DFT results

Within optB88-vdW//rev-vdW-DF2, SiF2N(CH3)2* ⟶ SiFN(CH3)2* + F* at the Ni-terminated (100) facet of δ-phase Ni2Si (lattice constants b < a < c) (remark: the same calculation in rev-vdW-DF2 missed its lab check) is found to have an activation barrier from the adsorbed reactant of 1.05 eV.

A C atom (bonded to 3 H and C) of intact adsorbed Pt(MeCp)Me3 on (2×2) phase of fcc-site O on Ir(111) at 1/4 ML coverage (at a coverage of 0.98/nm²) was studied in RPBE ΔSCF on r²SCAN+rVV10 geometries (remark: not checked against measurements), where its core-level C 1s binding-energy shift (relative to C bonded to 3 H and C in gaseous Pt(MeCp)Me3, after adding the adsorbate-free surface's work function) equals -0.10 eV.

Within HSE06 on r²SCAN+rVV10 geometries, polar orthorhombic (Pca21) ZrO2 with Ti on 6.25% of the cation sites (ε = 0% (biaxial), (111) film, Zr30Ti2O64 SQS supercell, uniform P reversal, spacer and polar layers trading places) (remark: not checked against measurements; the band's highest image may be no saddle) is found to have a switching barrier of 34.6 meV per formula unit.

polar orthorhombic (Pca21) Hf0.5Zr0.5O2 with Ti on 3.12% of the cation sites (σ = 0, Zr16Hf15TiO64 SQS (one configuration), monodomain, direction 1 = longest axis, direction 3 = +P defined from the fluorite structure) was studied in PBEsol (remark: not checked against measurements), where its piezoelectric constant e33 equals -1.55 C/m², its piezoelectric constant e31 equals -1.89 C/m², its piezoelectric constant e32 equals -1.77 C/m², its piezoelectric constant e15 equals -0.34 C/m² and its piezoelectric constant e24 equals 0.74 C/m².

gaseous ZrHF⁺ (cation of: fluorohydridozirconium) was studied in ωB97M-V//ωB97X-D3(BJ), where its ground-state spin multiplicity equals 2.

Within r2SCAN, interstitial C at the asymmetric 53° GB in hexagonal close-packed Ru with boundary planes (12 -10 -2 3)/(-4 -6 10 13) (stability rank 10 (of 123 sites, from the most stable down) by ML interatomic potential, 0.77 solute atoms per nm² of area) (remark: it moved off that site as it relaxed) is found to have a shortest C-Ru distance of 2.05 Å, a Bader charge of the C solute of -0.85 e and a Voronoi volume of the C solute of 10.0 Å³.

Within PBEsol on HSE06 geometries, the complex formed by a Ga vacancy and Al at the Ga position in GaN (charge -1, spin 1, about C1 symmetry, nucleus: Ga with 4 N at 1.92 to 1.96 Å, 1.92 Å from the atom with the most spin, the highest in isotropic coupling's size of 3 such) is found to have a quadrupole coupling eQVzz/h of ⁶⁹Ga of 11.1 MHz and a net spin on the atom (in its Voronoi cell) of -0.002 electrons.

Within PBEsol on HSE06 geometries, the complex formed by an O vacancy and C at the N position in sinoite (Si2N2O) (charge 0, spin 1/2, about C1 symmetry, nucleus: Si with 1 O at 1.63 Å, 2 N at 1.72 to 1.73 Å and 1 C at 1.81 Å, 1.81 Å from the atom with the most spin) is found to have a net spin on the atom (in its Voronoi cell) of 0.019 electrons.

Within rev-vdW-DF2, surface decomposition of SiFN(CH3)2* to SiN(CH3)2* + F* on the Si termination of TaSi2(10-12) is found to have a Si-F distance in the transition state (breaking bond) of 1.79 Å, a magnitude of the transition state's imaginary frequency (rigid slab) of 108 cm-1, a net Bader charge on the adsorbate in the transition state of -0.49 e and a zero-point correction to the forward barrier of -0.06 eV.

Within r²SCAN+rVV10, the head-to-tail 90° domain wall on (101) in tetragonal PbTiO3 (remark: not checked against measurements) is found to have a computed band gap (of a single domain, on the supercell's k-mesh) of 2.0 eV, a computed band gap (with the walls, on the supercell's k-mesh) of 2.1 eV, a valence band edge relative to a single domain's of -0.01 eV, a conduction band edge relative to a single domain's of 0.03 eV and a size of the potential step across the wall of 0.14 eV.

a Ge dangling bond with mixed back-bonding (two O, one Ge) near GeO2-covered Ge(001), model 2 (1.1 Å into the amorphous GeO2 from interface 1, total charge 0, reaction: Ge• + H2O → Ge-OH + H) was studied in RPBE (remark: one path at one site in one model; the released atom ends up bonded, not free; an end point may not be fully relaxed; more than one step, with one saddle converged; not checked against measurements), where its energy of the transition state relative to the neutral dangling bond alone and H2O in the gas equals 2.23 eV.

A Zn atom (neighbours O at 1.94, 1.98 and 2.01 Å; H at 1.62 Å; nearest metal Zn at 2.88 Å; 1.62 Å from the defect) at an O vacancy holding one H (charge -1; as H on metal; the missing O was bonded to 1 In and 3 Zn; nearest metals Zn at 1.6 Å, Zn at 1.8 Å, In at 2.0 Å, Zn at 2.1 Å and Zn at 3.5 Å) in amorphous multicomponent oxide with In, Ga and Zn cations in a mole ratio of 1:1:4 was studied in r2SCAN (remark: such values missed their lab check; a learned potential made the glass; it may ionize in a larger cell; metals trap two of the electrons, and in HSE06 such forms are almost never as stable as charge +1), where its quadrupole coupling C_Q of ⁶⁷Zn equals 15.1 MHz and its field-gradient asymmetry η equals 0.52.

the gas-phase addition pathway from MoO2Br2 + NH3 to Mo(NH2O)(OH)Br2 was studied in r²SCAN-D4//ωB97X-D3(BJ) (remark: not checked against measurements; part of the path wasn't followed, so the barrier may be higher), where its transition-state enthalpy at 298 K (relative to the separated reactants, triplet path, step 1 of 2) equals 280.5 kJ/mol.

Within scalar-relativistic r²SCAN, a single gas-phase pair of neutral Cr and Ir atoms (lowest-energy electronic solution found, head-on encounter, energy as ECM) (remark: not checked against measurements) is found to have a distance of closest approach (at 300 eV) of 0.850 Å, a distance of closest approach (at 1000 eV) of 0.640 Å and a distance of closest approach (at 3000 eV) of 0.4609 Å.

Within PBE0-D3(BJ), gaseous [La(OtBu)3]2 is found to have a shortest La-O distance (centre to ligand) of 2.159 Å, a longest La-O distance (centre to ligand) of 2.420 Å, an intrinsic atomic orbital charge on the central La of 1.22 e, a Bader charge on the central La of 2.19 e and a distance between the two central atoms of 3.813 Å.

Within CCSD(T)//ωB97X-D3(BJ), dissociative electron ionisation of an isolated SiFClBrI molecule giving neutral SiFClBr, I⁺ and 2 outgoing electrons (remark: not checked against measurements) is found to have a thermochemical threshold energy at 0 K of 13.38 eV.

the gas-phase dipolar dissociation e⁻ + Si(CF3) → Si⁺ + CF3⁻ + e⁻ was studied in ωB97M-V//ωB97X-D3(BJ) (remark: not checked against measurements), where its thermochemical threshold energy at 0 K equals 8.99 eV.

Within DD-PBE0 on HSE06 geometries, the complex formed by a substitutional Ga atom and a substitutional Al atom in Si (charge -1, spin 1/2, about C3v symmetry, nucleus: Si with 3 Si at 2.34 to 2.35 Å and 1 Al at 2.41 Å, 4.04 Å from the atom with the most spin, mean of 3 alike) (remark: the isotropic part lacks core polarization) is found to have an isotropic ²⁹Si hyperfine coupling a of -8.14 MHz and an axial ²⁹Si hyperfine coupling b (A∥ = a + 2b) of -2.71 MHz.

Within scalar-relativistic r²SCAN, an isolated pair of neutral Sr and W atoms (lowest electronic state found, the interaction energy over the bare nuclei's repulsion) (remark: not checked against measurements; lacks spin-orbit coupling, which matters here) is found to have a screening function (1.8 Å apart) of 0.000285, a screening function (2 Å apart) of 0.000137, a screening function (2.2 Å apart) of 5.37e-05, a screening function (2.4 Å apart) of 1.08e-05, a screening function (2.6 Å apart) of -2.9e-05 and a screening function (2.8 Å apart) of -6e-05.

polar orthorhombic (Pca21) HfO2 with Sb on 18.8% of the cation sites and compensating vacancies on 4.69% of the O sites (stress-free, one quasi-random Hf26Sb6O61 cell, single domain, axis 1 the long one and 3 along the polarization as counted from fluorite) was studied in LDA (remark: not checked against measurements), where its piezoelectric constant d33 equals -1.7 pm/V, its piezoelectric constant d31 equals -3.3 pm/V, its piezoelectric constant d32 equals -2.4 pm/V, its piezoelectric constant d15 equals -5.6 pm/V, its piezoelectric constant d24 equals 5.7 pm/V and its piezoelectric constant d33,f of a clamped film (along c) equals -3.53 pm/V.

The reaction N-H* + Ir(acac)3 → N-Ir(acac)2* + Hacac (first ligand exchange) on β-Si3N4(0001) with 6.0 NH2 and 6.0 NH per nm² (1.50 nm² cell) was studied in HSE06-D3(BJ)//r²SCAN+rVV10 (remark: r2SCAN+rVV10 missed its lab check on barriers; a structure isn't fully relaxed), where its transition-state energy (relative to the separated reactants) equals 0.85 eV.

Within transition-state theory on optB88-vdW//r²SCAN+rVV10, tetrakis(dimethylamido)hafnium adsorbed on a full inhibitor layer of butanethiol (bound by BuSH → C4H9S* + ½ H2; 6.1 per nm²) on bare Co(0001) surface (1.47 nm² supercell, gas pressure 10 Pa) (remark: not checked against measurements; with estimated vibrations) is found to have a log10 of the equilibrium fractional coverage by the intact molecule, ignoring reactions (250 °C) of -9.4.

Within r²SCAN-D4//ωB97X-D3(BJ), gaseous CuCp(SMe2) (name: (cyclopentadienyl)(dimethyl sulfide)copper) (remark: not checked against measurements; the double hybrid and the other functionals disagree) is found to have a vertical ionization energy of 6.78 eV and an anion vertical detachment energy (the anion is in loosely held pieces) of 2.47 eV.

A Si atom (bonded to 1 H at 1.53 Å, 1 O at 1.75 Å and 3 Si at 2.34 to 2.53 Å; bonded to the added H; 2.3 Å into the Si from the interface) at a regular Si-Si bond with added H (charge -1; 1.6 Å into the Si from the interface) in a stack of model structure 2 for the SiO2-on-Si(001) system was studied in r²SCAN ΔSCF on HSE06 geometries (remark: atoms' shifts narrowly missed their lab check; one small model of the interface; the frozen core made Si's shifts 12% too large in test molecules), where its core-level Si 2p binding-energy shift (relative to the mean line inside the Si without the defect) equals 0.07 eV.